DFT results

monoclinic HfO2, N–Nb defect pair (N_i–Nb_Hf), charge +1, spin 1/2, about C1 symmetry, nucleus: O with 3 Hf at 2.05 to 2.08 Å and 1 O at 2.36 Å, 3.17 Å from the atom with the most spin by HSE (remark: this charge is never the stable one) → net p spin on the atom (in its PAW sphere) 0.029 electrons
BN (F-43m), O on N's site next to a vacancy of N, charge +1, spin 1/2, about Cs symmetry, nucleus: O with 3 B at 1.54 to 1.55 Å, part of the defect, 2.27 Å from the atom with the most spin by HSE (remark: this charge is never the stable one) → net p spin on the atom (in its PAW sphere) 0.021 electrons
monoclinic ZrO2, Mg–Hf defect pair (Mg_Zr–Hf_Zr), charge -1, spin 1/2, about C1 symmetry, nucleus: O with 1 Mg at 2.18 Å, 1 Zr at 2.20 Å and 1 Hf at 2.23 Å, with the most spin by HSE (remark: this charge is never the stable one) → net p spin on the atom (in its PAW sphere) 0.690 electrons
cubic Y2O3, Sb on the Y site (Sb_Y), charge -3, spin 1/2, on the Y site with 6 O at a mean 2.28 Å, about C2 symmetry, nucleus: O with 1 Sb at 2.15 Å and 3 Y at 2.15 to 2.18 Å, 2.15 Å from the atom with the most spin, mean of 2 alike by HSE (remark: this charge is never the stable one) → net p spin on the atom (in its PAW sphere) 0.059 electrons
α-Al2O3, Mg–Ga defect pair (Mg_Al–Ga_Al), charge +1, spin 1, about C1 symmetry, nucleus: O with 3 Al at 1.88 to 2.06 Å and 1 Mg at 2.34 Å, with the most spin by HSE → net p spin on the atom (in its PAW sphere) 0.603 electrons
monoclinic Ga2O3, Hf–Be defect pair (Hf_Ga–Be_Ga), charge +1, spin 1/2, on the Ga site with 4 O at a mean 1.84 Å and the Ga site with 6 O at a mean 2.00 Å, about C1 symmetry, nucleus: O with 1 Be at 1.60 Å and 2 Ga at 1.83 to 1.94 Å, 2.66 Å from the atom with the most spin by HSE → net p spin on the atom (in its PAW sphere) 0.021 electrons
A-La2O3, Ge on the La site (Ge_La), charge 0, spin 1/2, about C3v symmetry, nucleus: O with 5 La at 2.39 to 2.84 Å, 3.39 Å from the atom with the most spin, mean of 3 alike by HSE (remark: this charge is never the stable one) → net p spin on the atom (in its PAW sphere) 0.005 electrons
GaN, vacancy–Sn defect pair (v_Ga–Sn_Ga), charge 0, spin 1, about Cs symmetry, nucleus: N with 3 Ga at 1.87 to 1.88 Å, 3.51 Å from the atom with the most spin by HSE → net p spin on the atom (in its PAW sphere) 0.036 electrons